formula  symmetry  system  method  remark  calculated band gap [eV]  expt.
Cu₂CdGeTe₄  #82  -4.5% biaxial strain in the (001) plane, other dimensions held  r2SCAN meta-GGA  -  0.00  -
HgS (mercury(II) sulfide)  #136  -  sX-LDA  -  0.33  HgS (cinnabar (alpha), P3121): band gap = 2.1 eV (direct)
In3S4  Fd-3m  +1% uniaxial strain along [001]  BLYP  -  0.00  -
Tl₄Se₅Te  #87  -  SCAN  -  0.00  -
rubidium lithium cadmium selenide (RbLiCdSe₂)  #119  -  DD-RSH-CAM  -  3.05  -
VSn2PtTe8  P3m1  -  r2SCAN+rVV10  -  0.00  -
C8H14O4  P1  -  TASK  doubtful: the cell may not be fully relaxed  6.12  -
platinum gold silicide (Pt₃AuSi₆)  #166  -  HSE06 hybrid DFT  -  0.00  -
Fe-Ir compound FeIr₃  #221  -0.8% uniaxial strain along [001]  PBEsol+DMFT  -  0.00  -
In5Ga2ScN8  P3m1  -  AK13  -  1.06  -
Mg₂TiSiN₄  #31  +1.5% biaxial strain in the (001) plane, other dimensions held  HSE06 hybrid DFT  -  3.91  -
rubidium copper silver phosphide (Rb₄CuAgP₂)  #8  -  HSE06 hybrid DFT  -  1.84  -
yttrium niobium sulfide (YNbS₄)  #88  -  GW (G₀W₀@r2SCAN)  -  1.94  -
Zr₄Fe₂Pt₂SbAs₃  #5  -1.5% biaxial strain in the (100) plane  HSE06 hybrid DFT  -  1.55  -
Cr-Al compound CrAl  #227  -  GW (G₀W₀@HSE06)  -  1.14  -
SrCuCrS3  P21/m  spins parallel  HSE06 hybrid DFT  doubtful  1.43  -